Relaxed structures from a DFT study of a neutral N atom on Si's site in clean Si(001)-2×1, calculated in a cell of four dimers

They can include metastable forms and reference structures, such as a clean host or a free molecule. Learned potentials proposed many of the starting structures, and made any amorphous part.

A slab (H16NSi111), relaxed in r2SCAN+rVV10 with the first 32 atoms held:
128
Lattice="10.8716 0 0 0 10.8716 0 0 0 32.5" pbc="T T F"
H 3.276 0.558 6
H 8.711 0.558 6
H 4.878 2.16 6
H 10.314 2.16 6
H 0.558 3.276 6
H 5.994 3.276 6
H 2.16 4.878 6
H 7.596 4.878 6
H 3.276 5.994 6
H 8.711 5.994 6
H 4.878 7.596 6
H 10.314 7.596 6
H 0.558 8.711 6
H 5.994 8.711 6
H 2.16 10.314 6
H 7.596 10.314 6
Si 4.077 1.359 6.968
Si 9.513 1.359 6.968
Si 1.359 4.077 6.968
Si 6.795 4.077 6.968
Si 4.077 6.795 6.968
Si 9.513 6.795 6.968
Si 1.359 9.513 6.968
Si 6.795 9.513 6.968
Si 0 0 8.327
Si 5.436 0 8.327
Si 2.718 2.718 8.327
Si 8.154 2.718 8.327
Si 0 5.436 8.327
Si 5.436 5.436 8.327
Si 2.718 8.154 8.327
Si 8.154 8.154 8.327
Si 1.358 1.359 9.682
Si 6.795 1.359 9.685
Si 4.077 4.077 9.685
Si 9.51 4.08 9.683
Si 1.359 6.795 9.685
Si 6.798 6.792 9.683
Si 4.077 9.513 9.682
Si 9.513 9.513 9.685
Si 2.718 0 11.04
Si 8.154 0 11.043
Si 5.434 2.717 11.044
Si 10.869 2.72 11.035
Si 2.718 5.436 11.043
Si 8.154 5.436 11.049
Si 0.001 8.155 11.044
Si 5.438 8.152 11.035
Si 4.074 1.357 12.401
Si 9.513 1.365 12.396
Si 1.354 4.075 12.395
Si 6.79 4.075 12.406
Si 4.082 6.797 12.395
Si 9.517 6.797 12.406
Si 1.362 9.515 12.401
Si 6.794 9.507 12.396
Si 0.006 0.013 13.752
Si 2.709 2.718 13.755
Si 8.151 2.713 13.762
Si 0.005 5.433 13.762
Si 5.431 5.439 13.763
Si 2.726 8.154 13.755
Si 8.156 8.159 13.762
Si 5.43 10.858 13.752
Si 6.788 1.338 15.107
Si 1.36 1.363 15.128
Si 4.057 4.082 15.112
Si 9.508 4.079 15.119
Si 1.379 6.79 15.112
Si 6.8 6.793 15.119
Si 4.076 9.509 15.128
Si 9.519 9.533 15.107
Si 5.414 2.701 16.435
Si 0.022 8.171 16.435
Si 2.718 0 16.49
Si 8.154 0 16.483
Si 10.864 2.726 16.483
Si 2.718 5.436 16.505
Si 8.154 5.436 16.487
Si 5.443 8.146 16.483
Si 4.078 1.372 17.836
Si 9.498 1.378 17.843
Si 6.764 4.04 17.793
Si 9.544 6.831 17.793
Si 1.357 9.5 17.836
Si 6.809 9.493 17.843
Si 1.326 4.091 17.861
Si 4.11 6.781 17.861
Si 5.474 0.02 19.17
Si 2.692 2.721 19.19
Si 8.115 2.743 19.198
Si 5.459 5.369 19.212
Si 10.849 5.503 19.213
Si 8.192 8.129 19.199
Si 2.744 8.151 19.19
Si 10.834 10.852 19.169
Si 1.279 1.37 20.49
Si 9.314 4.276 20.533
Si 6.993 6.596 20.533
Si 4.157 9.502 20.49
Si 6.806 1.356 20.587
Si 4.041 4.057 20.586
Si 1.395 6.815 20.586
Si 9.501 9.516 20.587
N 8.154 5.436 21.494
Si 2.718 0 21.798
Si 10.753 2.839 21.783
Si 5.555 8.033 21.783
Si 5.48 2.765 21.922
Si 10.828 8.107 21.922
Si 8.154 0 22.001
Si 2.718 5.436 21.986
Si 7.038 4.41 22.802
Si 9.27 6.462 22.803
Si 1.221 4.113 23.247
Si 4.216 6.758 23.247
Si 4.111 1.288 23.285
Si 9.64 1.327 23.31
Si 6.668 9.545 23.31
Si 1.325 9.585 23.286
Si 8.915 3.442 23.802
Si 7.393 7.43 23.802
Si 2.031 2.064 23.953
Si 3.406 8.808 23.952
Si 10.32 5.159 24.478
Si 5.988 5.713 24.478
Si 0.482 0.46 24.69
Si 4.955 10.412 24.69

A slab (H16NSi111), relaxed in r2SCAN+rVV10 with the first 32 atoms held:
128
Lattice="10.8716 0 0 0 10.8716 0 0 0 32.5" pbc="T T F"
H 3.276 0.558 6
H 8.711 0.558 6
H 4.878 2.16 6
H 10.314 2.16 6
H 0.558 3.276 6
H 5.994 3.276 6
H 2.16 4.878 6
H 7.596 4.878 6
H 3.276 5.994 6
H 8.711 5.994 6
H 4.878 7.596 6
H 10.314 7.596 6
H 0.558 8.711 6
H 5.994 8.711 6
H 2.16 10.314 6
H 7.596 10.314 6
Si 4.077 1.359 6.968
Si 9.513 1.359 6.968
Si 1.359 4.077 6.968
Si 6.795 4.077 6.968
Si 4.077 6.795 6.968
Si 9.513 6.795 6.968
Si 1.359 9.513 6.968
Si 6.795 9.513 6.968
Si 0 0 8.327
Si 5.436 0 8.327
Si 2.718 2.718 8.327
Si 8.154 2.718 8.327
Si 0 5.436 8.327
Si 5.436 5.436 8.327
Si 2.718 8.154 8.327
Si 8.154 8.154 8.327
Si 1.36 1.36 9.678
Si 6.796 1.358 9.687
Si 4.077 4.077 9.697
Si 9.513 4.077 9.676
Si 1.358 6.796 9.687
Si 6.794 6.794 9.678
Si 4.077 9.513 9.676
Si 9.513 9.513 9.69
Si 2.72 0 11.03
Si 0 2.72 11.03
Si 8.154 5.434 11.029
Si 5.434 8.154 11.029
Si 8.153 0.001 11.051
Si 5.442 2.711 11.056
Si 2.711 5.442 11.056
Si 0.001 8.153 11.051
Si 4.074 1.341 12.404
Si 9.522 1.369 12.396
Si 1.341 4.074 12.404
Si 6.812 4.08 12.402
Si 4.08 6.812 12.402
Si 9.503 6.785 12.397
Si 1.369 9.522 12.396
Si 6.785 9.503 12.397
Si 0.012 0.012 13.749
Si 2.708 2.708 13.743
Si 5.442 5.442 13.743
Si 8.137 8.137 13.749
Si 8.183 2.731 13.768
Si 10.846 5.427 13.771
Si 2.731 8.183 13.768
Si 5.427 10.846 13.771
Si 1.364 1.364 15.131
Si 6.804 1.357 15.074
Si 4.075 4.075 15.07
Si 1.357 6.804 15.074
Si 6.785 6.785 15.133
Si 9.51 9.51 15.063
Si 9.512 4.08 15.192
Si 4.08 9.512 15.192
Si 5.441 2.718 16.408
Si 2.718 5.441 16.408
Si 10.865 8.16 16.412
Si 8.16 10.865 16.412
Si 2.718 0.048 16.536
Si 0.048 2.718 16.536
Si 8.103 5.438 16.543
Si 5.438 8.103 16.543
Si 9.497 1.33 17.797
Si 9.528 6.827 17.801
Si 1.33 9.497 17.797
Si 6.827 9.528 17.801
Si 4.126 1.456 17.864
Si 6.692 4.033 17.875
Si 1.457 4.126 17.864
Si 4.033 6.691 17.875
Si 0.008 0.008 19.148
Si 5.468 0.023 19.139
Si 8.108 2.662 19.139
Si 0.023 5.467 19.139
Si 2.663 8.108 19.139
Si 8.172 8.172 19.156
Si 2.947 2.947 19.31
Si 5.222 5.222 19.34
Si 1.446 1.446 20.38
Si 9.502 4.059 20.376
Si 6.745 6.745 20.404
Si 4.059 9.502 20.376
N 4.083 4.083 20.533
Si 6.725 1.399 20.578
Si 1.399 6.724 20.578
Si 9.532 9.533 20.598
Si 10.866 2.706 21.691
Si 8.177 5.449 21.696
Si 5.449 8.177 21.696
Si 2.705 10.865 21.691
Si 5.25 2.911 21.761
Si 2.912 5.249 21.759
Si 8.133 0.029 21.985
Si 0.029 8.133 21.984
Si 3.898 1.443 23.124
Si 1.445 3.898 23.124
Si 6.861 4.096 23.113
Si 4.096 6.859 23.112
Si 9.52 1.496 23.218
Si 9.382 6.806 23.222
Si 6.806 9.383 23.223
Si 1.495 9.519 23.218
Si 10.259 4.76 23.822
Si 4.757 10.255 23.821
Si 0.719 0.718 23.908
Si 6.137 6.137 23.898
Si 8.615 3.217 24.564
Si 3.213 8.611 24.564
Si 2.289 2.288 24.655
Si 7.697 7.697 24.658

A slab (H16NSi111), relaxed in r2SCAN+rVV10 with the first 32 atoms held:
128
Lattice="10.8716 0 0 0 10.8716 0 0 0 32.5" pbc="T T F"
H 3.276 0.558 6
H 8.711 0.558 6
H 4.878 2.16 6
H 10.314 2.16 6
H 0.558 3.276 6
H 5.994 3.276 6
H 2.16 4.878 6
H 7.596 4.878 6
H 3.276 5.994 6
H 8.711 5.994 6
H 4.878 7.596 6
H 10.314 7.596 6
H 0.558 8.711 6
H 5.994 8.711 6
H 2.16 10.314 6
H 7.596 10.314 6
Si 4.077 1.359 6.968
Si 9.513 1.359 6.968
Si 1.359 4.077 6.968
Si 6.795 4.077 6.968
Si 4.077 6.795 6.968
Si 9.513 6.795 6.968
Si 1.359 9.513 6.968
Si 6.795 9.513 6.968
Si 0 0 8.327
Si 5.436 0 8.327
Si 2.718 2.718 8.327
Si 8.154 2.718 8.327
Si 0 5.436 8.327
Si 5.436 5.436 8.327
Si 2.718 8.154 8.327
Si 8.154 8.154 8.327
Si 1.359 1.359 9.678
Si 6.796 1.358 9.687
Si 4.077 4.077 9.697
Si 9.513 4.077 9.676
Si 1.358 6.796 9.687
Si 6.794 6.794 9.678
Si 4.077 9.513 9.676
Si 9.513 9.513 9.69
Si 2.72 0 11.029
Si 0 2.72 11.029
Si 8.153 5.434 11.03
Si 5.434 8.153 11.03
Si 8.153 0.001 11.051
Si 5.442 2.712 11.056
Si 2.712 5.442 11.056
Si 0.001 8.153 11.051
Si 4.073 1.342 12.402
Si 9.522 1.369 12.396
Si 1.342 4.073 12.402
Si 6.813 4.08 12.404
Si 4.08 6.813 12.404
Si 9.503 6.785 12.396
Si 1.369 9.522 12.396
Si 6.785 9.503 12.396
Si 0.016 0.016 13.749
Si 2.712 2.711 13.743
Si 5.445 5.445 13.743
Si 8.142 8.142 13.749
Si 8.18 2.726 13.771
Si 10.842 5.422 13.768
Si 2.726 8.179 13.771
Si 5.422 10.842 13.768
Si 6.797 1.349 15.074
Si 1.369 1.369 15.133
Si 4.079 4.079 15.07
Si 1.349 6.797 15.074
Si 6.79 6.79 15.131
Si 9.516 9.516 15.063
Si 9.513 4.073 15.192
Si 4.073 9.513 15.192
Si 5.435 2.713 16.408
Si 2.713 5.435 16.408
Si 10.865 8.16 16.412
Si 8.16 10.865 16.412
Si 2.715 0.051 16.543
Si 0.051 2.715 16.543
Si 8.106 5.436 16.536
Si 5.436 8.105 16.537
Si 9.497 1.326 17.801
Si 9.528 6.824 17.797
Si 1.326 9.497 17.801
Si 6.824 9.529 17.797
Si 4.12 1.462 17.875
Si 6.697 4.027 17.864
Si 1.462 4.12 17.875
Si 4.028 6.696 17.864
Si 5.491 0.045 19.139
Si 8.131 2.686 19.139
Si 0.046 5.491 19.138
Si 2.686 8.131 19.139
Si 8.146 8.146 19.148
Si 10.854 10.854 19.157
Si 2.932 2.931 19.34
Si 5.207 5.206 19.311
Si 1.409 1.409 20.405
Si 9.523 4.095 20.376
Si 6.708 6.708 20.38
Si 4.094 9.523 20.376
N 4.071 4.07 20.533
Si 6.755 1.428 20.578
Si 1.429 6.755 20.578
Si 9.492 9.494 20.599
Si 10.847 2.704 21.697
Si 8.161 5.449 21.69
Si 5.447 8.159 21.691
Si 2.704 10.847 21.697
Si 5.243 2.903 21.762
Si 2.903 5.243 21.76
Si 8.124 0.021 21.986
Si 0.02 8.125 21.984
Si 4.057 1.292 23.112
Si 1.294 4.057 23.111
Si 6.711 4.256 23.123
Si 4.255 6.708 23.124
Si 9.641 1.348 23.224
Si 9.505 6.659 23.218
Si 6.657 9.505 23.218
Si 1.346 9.642 23.223
Si 8.769 3.396 23.823
Si 3.389 8.763 23.825
Si 2.014 2.013 23.893
Si 7.434 7.434 23.907
Si 10.414 4.941 24.563
Si 4.934 10.407 24.562
Si 0.455 0.456 24.66
Si 5.865 5.864 24.654

A slab (H16NSi111, net moment 1 μB), relaxed in r2SCAN+rVV10 with the first 32 atoms held:
128
Lattice="10.8716 0 0 0 10.8716 0 0 0 32.5" pbc="T T F"
H 3.276 0.558 6
H 8.711 0.558 6
H 4.878 2.16 6
H 10.314 2.16 6
H 0.558 3.276 6
H 5.994 3.276 6
H 2.16 4.878 6
H 7.596 4.878 6
H 3.276 5.994 6
H 8.711 5.994 6
H 4.878 7.596 6
H 10.314 7.596 6
H 0.558 8.711 6
H 5.994 8.711 6
H 2.16 10.314 6
H 7.596 10.314 6
Si 4.077 1.359 6.968
Si 9.513 1.359 6.968
Si 1.359 4.077 6.968
Si 6.795 4.077 6.968
Si 4.077 6.795 6.968
Si 9.513 6.795 6.968
Si 1.359 9.513 6.968
Si 6.795 9.513 6.968
Si 0 0 8.327
Si 5.436 0 8.327
Si 2.718 2.718 8.327
Si 8.154 2.718 8.327
Si 0 5.436 8.327
Si 5.436 5.436 8.327
Si 2.718 8.154 8.327
Si 8.154 8.154 8.327
Si 1.361 1.36 9.678
Si 6.796 1.358 9.688
Si 4.073 4.081 9.694
Si 9.512 4.076 9.678
Si 1.358 6.795 9.686
Si 6.794 6.793 9.678
Si 4.077 9.512 9.678
Si 9.513 9.512 9.689
Si 2.721 0.002 11.031
Si 0.002 2.719 11.031
Si 5.436 2.717 11.048
Si 8.151 5.432 11.031
Si 0.002 8.152 11.048
Si 5.436 8.153 11.031
Si 2.711 5.443 11.059
Si 8.155 10.87 11.052
Si 4.076 1.35 12.4
Si 9.525 1.366 12.398
Si 1.341 4.075 12.407
Si 6.801 4.079 12.4
Si 4.081 6.813 12.405
Si 9.503 6.785 12.392
Si 1.367 9.522 12.394
Si 6.788 9.501 12.399
Si 2.707 2.708 13.748
Si 0.013 0.005 13.756
Si 8.17 2.723 13.758
Si 5.437 5.441 13.751
Si 10.839 5.428 13.769
Si 8.143 8.133 13.754
Si 2.735 8.191 13.766
Si 5.435 10.86 13.761
Si 6.819 1.343 15.087
Si 1.365 1.359 15.135
Si 4.072 4.071 15.081
Si 1.354 6.811 15.063
Si 6.788 6.783 15.137
Si 9.511 9.505 15.078
Si 9.484 4.077 15.171
Si 4.084 9.543 15.174
Si 5.453 2.707 16.409
Si 2.7 5.447 16.4
Si 0.004 8.161 16.422
Si 0.003 2.706 16.501
Si 5.449 8.147 16.508
Si 8.168 10.85 16.45
Si 2.737 0.063 16.553
Si 8.092 5.419 16.554
Si 9.509 1.318 17.832
Si 1.389 4.105 17.801
Si 4.051 6.749 17.798
Si 9.533 6.811 17.792
Si 1.347 9.504 17.806
Si 6.829 9.516 17.846
Si 4.143 1.476 17.893
Si 6.681 4.015 17.901
Si 0.006 5.447 19.142
Si 2.673 8.096 19.131
Si 0.057 0.013 19.191
Si 5.473 0.024 19.199
Si 8.097 2.625 19.184
Si 2.925 3.04 19.234
Si 8.194 8.126 19.18
Si 5.135 5.248 19.256
N 3.825 4.34 20.16
Si 1.518 1.49 20.399
Si 9.476 4.045 20.4
Si 6.732 6.68 20.389
Si 4.05 9.485 20.401
Si 1.42 6.691 20.564
Si 9.615 9.457 20.619
Si 6.864 1.25 20.673
Si 2.982 5.168 21.553
Si 0.011 2.707 21.704
Si 5.476 8.145 21.682
Si 2.765 0.03 21.77
Si 8.134 5.395 21.778
Si 0.105 8.062 21.986
Si 8.26 10.768 22.056
Si 5.72 2.464 22.313
Si 4.276 6.621 22.987
Si 1.656 3.798 23.06
Si 9.723 1.363 23.234
Si 9.499 6.689 23.216
Si 6.905 9.224 23.27
Si 1.649 9.323 23.269
Si 4.08 1.181 23.382
Si 7.215 3.856 23.451
Si 10.522 4.679 23.845
Si 0.927 0.533 23.948
Si 6.326 5.916 23.919
Si 4.823 9.921 24.026
Si 3.293 8.21 24.544
Si 2.398 2.205 24.703
Si 7.823 7.551 24.701
Si 9.041 3.082 24.762

A slab (H16NSi111), relaxed in r2SCAN+rVV10 with the first 32 atoms held:
128
Lattice="10.8716 0 0 0 10.8716 0 0 0 32.5" pbc="T T F"
H 3.276 0.558 6
H 8.711 0.558 6
H 4.878 2.16 6
H 10.314 2.16 6
H 0.558 3.276 6
H 5.994 3.276 6
H 2.16 4.878 6
H 7.596 4.878 6
H 3.276 5.994 6
H 8.711 5.994 6
H 4.878 7.596 6
H 10.314 7.596 6
H 0.558 8.711 6
H 5.994 8.711 6
H 2.16 10.314 6
H 7.596 10.314 6
Si 4.077 1.359 6.968
Si 9.513 1.359 6.968
Si 1.359 4.077 6.968
Si 6.795 4.077 6.968
Si 4.077 6.795 6.968
Si 9.513 6.795 6.968
Si 1.359 9.513 6.968
Si 6.795 9.513 6.968
Si 0 0 8.327
Si 5.436 0 8.327
Si 2.718 2.718 8.327
Si 8.154 2.718 8.327
Si 0 5.436 8.327
Si 5.436 5.436 8.327
Si 2.718 8.154 8.327
Si 8.154 8.154 8.327
Si 1.359 1.359 9.683
Si 6.795 1.359 9.684
Si 4.078 4.078 9.684
Si 9.513 4.076 9.68
Si 1.359 6.795 9.684
Si 6.795 6.795 9.691
Si 4.076 9.514 9.681
Si 9.512 9.512 9.684
Si 8.152 -0.001 11.041
Si 5.437 2.719 11.041
Si 10.87 2.718 11.038
Si 2.719 5.437 11.041
Si 8.16 5.43 11.045
Si -0.001 8.152 11.041
Si 5.43 8.16 11.045
Si 2.718 10.87 11.038
Si 4.075 1.36 12.394
Si 9.513 1.359 12.396
Si 1.36 4.076 12.394
Si 6.801 4.07 12.404
Si 4.07 6.801 12.404
Si 9.52 6.788 12.403
Si 1.359 9.513 12.396
Si 6.788 9.52 12.403
Si 2.718 2.718 13.75
Si 5.445 5.445 13.747
Si 8.148 8.148 13.745
Si 0.005 0.005 13.751
Si 5.429 0.014 13.766
Si 8.155 2.702 13.769
Si 0.014 5.429 13.766
Si 2.702 8.155 13.769
Si 1.362 1.362 15.115
Si 6.789 1.357 15.147
Si 4.085 4.085 15.088
Si 9.521 4.066 15.114
Si 1.358 6.789 15.147
Si 6.798 6.798 15.121
Si 4.066 9.521 15.114
Si 9.508 9.508 15.087
Si 2.714 0.005 16.48
Si 0.005 2.714 16.479
Si 5.432 2.767 16.479
Si 2.767 5.433 16.479
Si 8.165 5.429 16.467
Si 5.429 8.165 16.467
Si 10.823 8.151 16.473
Si 8.151 10.823 16.473
Si 9.49 1.331 17.797
Si 4.095 1.386 17.809
Si 1.386 4.095 17.808
Si 1.332 9.49 17.797
Si 6.803 4.123 17.865
Si 4.123 6.804 17.865
Si 9.47 6.789 17.869
Si 6.789 9.47 17.87
Si 2.759 2.759 19.15
Si 10.792 10.792 19.132
Si 5.473 0.047 19.161
Si 8.144 2.696 19.151
Si 0.048 5.474 19.16
Si 2.696 8.144 19.152
Si 5.601 5.6 19.305
Si 7.976 7.976 19.304
N 6.796 6.795 20.331
Si 1.326 1.328 20.394
Si 9.464 4.154 20.408
Si 4.153 9.465 20.409
Si 6.813 1.382 20.598
Si 4.126 4.127 20.577
Si 1.382 6.814 20.598
Si 9.432 9.432 20.58
Si 7.935 5.64 21.484
Si 5.639 7.936 21.487
Si 10.84 2.736 21.708
Si 2.734 10.843 21.707
Si 8.191 0.01 21.961
Si 5.43 2.742 21.965
Si 2.742 5.43 21.965
Si 0.01 8.191 21.961
Si 6.741 4.347 23.093
Si 4.347 6.739 23.094
Si 9.417 6.718 23.074
Si 6.719 9.418 23.077
Si 4.064 1.25 23.197
Si 9.658 1.363 23.244
Si 1.249 4.065 23.197
Si 1.363 9.658 23.243
Si 8.793 3.457 23.731
Si 3.457 8.792 23.73
Si 2.012 2.013 23.948
Si 7.408 7.407 23.948
Si 10.327 5.021 24.422
Si 5.02 10.328 24.421
Si 0.451 0.45 24.717
Si 5.833 5.832 24.74

A slab (H16NSi111), relaxed in r2SCAN+rVV10 with the first 32 atoms held:
128
Lattice="10.8716 0 0 0 10.8716 0 0 0 32.5" pbc="T T F"
H 3.276 0.558 6
H 8.711 0.558 6
H 4.878 2.16 6
H 10.314 2.16 6
H 0.558 3.276 6
H 5.994 3.276 6
H 2.16 4.878 6
H 7.596 4.878 6
H 3.276 5.994 6
H 8.711 5.994 6
H 4.878 7.596 6
H 10.314 7.596 6
H 0.558 8.711 6
H 5.994 8.711 6
H 2.16 10.314 6
H 7.596 10.314 6
Si 4.077 1.359 6.968
Si 9.513 1.359 6.968
Si 1.359 4.077 6.968
Si 6.795 4.077 6.968
Si 4.077 6.795 6.968
Si 9.513 6.795 6.968
Si 1.359 9.513 6.968
Si 6.795 9.513 6.968
Si 0 0 8.327
Si 5.436 0 8.327
Si 2.718 2.718 8.327
Si 8.154 2.718 8.327
Si 0 5.436 8.327
Si 5.436 5.436 8.327
Si 2.718 8.154 8.327
Si 8.154 8.154 8.327
Si 1.358 1.36 9.682
Si 6.794 1.359 9.685
Si 4.077 4.079 9.684
Si 9.513 4.076 9.68
Si 1.359 6.795 9.685
Si 6.798 6.792 9.689
Si 4.075 9.514 9.682
Si 9.511 9.512 9.684
Si 2.716 0.002 11.039
Si 5.436 2.72 11.042
Si 10.87 2.72 11.037
Si 2.72 5.438 11.043
Si 8.162 5.428 11.047
Si 5.434 8.156 11.038
Si 10.869 8.153 11.042
Si 8.151 10.869 11.043
Si 4.072 1.363 12.397
Si 9.514 1.359 12.394
Si 1.358 4.077 12.395
Si 6.802 4.068 12.406
Si 4.077 6.802 12.401
Si 9.521 6.788 12.407
Si 1.355 9.518 12.395
Si 6.787 9.512 12.401
Si 5.445 5.442 13.749
Si 5.426 0.007 13.757
Si 10.868 0.005 13.755
Si 2.709 2.718 13.756
Si 8.159 2.699 13.769
Si 0.02 5.435 13.771
Si 8.144 8.141 13.75
Si 2.714 8.167 13.756
Si 6.794 1.336 15.132
Si 1.352 1.36 15.124
Si 4.081 4.084 15.09
Si 9.521 4.071 15.111
Si 1.384 6.804 15.133
Si 6.793 6.792 15.131
Si 4.06 9.533 15.119
Si 9.501 9.505 15.091
Si 5.433 2.736 16.449
Si 2.705 0.012 16.501
Si 10.868 2.719 16.484
Si 8.165 5.42 16.475
Si 2.787 5.461 16.482
Si 5.417 8.172 16.468
Si 10.852 8.16 16.454
Si 8.132 10.803 16.487
Si 9.47 1.327 17.793
Si 4.1 1.39 17.819
Si 1.396 4.116 17.783
Si 6.776 4.082 17.831
Si 9.505 6.808 17.828
Si 1.323 9.497 17.826
Si 4.151 6.812 17.897
Si 6.778 9.438 17.899
Si 2.799 2.836 19.138
Si 0.031 5.455 19.141
Si 5.446 0.023 19.187
Si 8.101 2.665 19.154
Si 2.67 8.118 19.185
Si 10.777 10.825 19.152
Si 5.703 5.622 19.28
Si 7.981 7.897 19.282
N 7.022 6.577 20.098
Si 1.268 1.497 20.344
Si 9.427 4.137 20.381
Si 3.922 9.635 20.427
Si 6.751 1.364 20.63
Si 4.176 4.222 20.578
Si 1.32 6.801 20.616
Si 9.389 9.445 20.576
Si 7.941 5.667 21.365
Si 2.581 0.18 21.692
Si 10.785 2.809 21.716
Si 5.371 2.76 21.976
Si 2.682 5.421 21.985
Si 10.808 8.182 21.961
Si 8.123 10.861 22.004
Si 4.943 8.661 22.256
Si 6.878 4.246 23.002
Si 9.196 6.843 23.035
Si 3.848 1.428 23.218
Si 9.481 1.517 23.206
Si 1.364 9.637 23.173
Si 1.316 3.955 23.255
Si 4.072 6.751 23.366
Si 6.888 9.386 23.391
Si 10.096 4.813 23.747
Si 0.659 0.803 24.008
Si 6.186 6.196 24.014
Si 4.918 10.392 24.084
Si 3.291 8.765 24.222
Si 8.509 3.307 24.429
Si 2.248 2.349 24.765
Si 7.812 7.712 24.787

A slab (H16NSi111), relaxed in r2SCAN+rVV10 with the first 32 atoms held:
128
Lattice="10.8716 0 0 0 10.8716 0 0 0 32.5" pbc="T T F"
H 3.276 0.558 6
H 8.711 0.558 6
H 4.878 2.16 6
H 10.314 2.16 6
H 0.558 3.276 6
H 5.994 3.276 6
H 2.16 4.878 6
H 7.596 4.878 6
H 3.276 5.994 6
H 8.711 5.994 6
H 4.878 7.596 6
H 10.314 7.596 6
H 0.558 8.711 6
H 5.994 8.711 6
H 2.16 10.314 6
H 7.596 10.314 6
Si 4.077 1.359 6.968
Si 9.513 1.359 6.968
Si 1.359 4.077 6.968
Si 6.795 4.077 6.968
Si 4.077 6.795 6.968
Si 9.513 6.795 6.968
Si 1.359 9.513 6.968
Si 6.795 9.513 6.968
Si 0 0 8.327
Si 5.436 0 8.327
Si 2.718 2.718 8.327
Si 8.154 2.718 8.327
Si 0 5.436 8.327
Si 5.436 5.436 8.327
Si 2.718 8.154 8.327
Si 8.154 8.154 8.327
Si 1.361 1.361 9.677
Si 6.797 1.35 9.69
Si 4.069 4.079 9.689
Si 9.522 4.074 9.683
Si 1.356 6.792 9.685
Si 6.791 6.804 9.683
Si 4.079 9.515 9.677
Si 9.51 9.51 9.684
Si 2.722 0.004 11.026
Si 0.019 2.719 11.046
Si 5.436 2.719 11.035
Si 8.152 5.435 11.02
Si 10.867 8.15 11.04
Si 5.437 8.173 11.047
Si 2.7 5.433 11.057
Si 8.151 10.853 11.057
Si 4.077 1.36 12.389
Si 9.525 1.356 12.38
Si 1.357 4.07 12.449
Si 6.8 4.083 12.38
Si 4.073 6.807 12.381
Si 9.5 6.782 12.388
Si 1.364 9.518 12.374
Si 6.788 9.509 12.451
Si 0.017 0.004 13.731
Si 8.164 2.718 13.723
Si 5.44 5.451 13.724
Si 2.716 8.166 13.732
Si 5.422 0.043 13.789
Si 2.765 2.71 13.791
Si 10.813 5.426 13.782
Si 8.148 8.097 13.786
Si 1.369 1.358 15.108
Si 6.811 1.434 15.131
Si 4.157 4.102 15.133
Si 1.345 6.794 15.058
Si 4.07 9.518 15.108
Si 9.519 9.504 15.056
Si 9.441 4.047 15.17
Si 6.77 6.725 15.176
Si 2.715 5.441 16.391
Si 10.832 8.114 16.397
Si 8.156 10.865 16.385
Si 2.746 0.027 16.463
Si 0.003 2.714 16.462
Si 5.429 8.158 16.465
Si 5.631 2.913 16.587
Si 7.965 5.24 16.634
N 6.774 4.048 17.736
Si 9.418 1.395 17.752
Si 4.166 1.451 17.786
Si 1.384 4.105 17.777
Si 4.111 6.708 17.762
Si 9.465 6.75 17.793
Si 1.326 9.48 17.766
Si 6.82 9.54 17.777
Si 7.946 2.893 18.91
Si 5.584 5.208 18.926
Si 5.477 0.05 19.122
Si 2.737 2.731 19.12
Si 0.051 5.492 19.127
Si 2.717 8.106 19.107
Si 8.178 8.179 19.127
Si 10.787 10.846 19.102
Si 1.328 1.331 20.347
Si 9.436 4.116 20.271
Si 6.796 6.702 20.287
Si 4.077 9.526 20.352
Si 6.788 1.469 20.486
Si 4.137 4.033 20.492
Si 1.386 6.824 20.568
Si 9.503 9.504 20.565
Si 10.79 2.7 21.589
Si 5.405 8.084 21.602
Si 8.157 5.444 21.693
Si 2.703 10.869 21.682
Si 8.154 0.059 21.882
Si 2.763 5.426 21.888
Si 5.441 2.725 21.969
Si 0.01 8.167 21.964
Si 1.195 4.057 23.066
Si 6.647 9.499 23.071
Si 4.075 1.214 23.193
Si 9.632 1.383 23.175
Si 6.799 4.236 23.215
Si 9.538 6.652 23.198
Si 4.225 6.777 23.181
Si 1.358 9.662 23.213
Si 2.007 2.02 23.835
Si 7.475 7.466 23.833
Si 8.861 3.44 23.897
Si 3.416 8.834 23.862
Si 0.439 0.484 24.604
Si 10.478 4.983 24.61
Si 5.902 5.922 24.641
Si 5.013 10.379 24.554
